Calculated properties

Crystal  Space group  Theory  Volume [Å³/atom]
GeSc2SeTe3  Imm2  LDA  25.7